PET-OMat-S (machine-learned potential) predicts that intermetallic MgHfZrZn [P4mm] has an E_form of -0.1 eV/atom.

r2SCAN gives a neutral silver antisite on the gold site (Ag_Au) (5-fold site) in lanthanum gold silver silicide (La2Au3AgSi4) [P-4m2] (30 atoms/cell) an avg. 1NN radial relaxation around the defect (+ outward, − inward) of 0.021 Å and a displacement d_max of the most displaced host atom of 0.032 Å.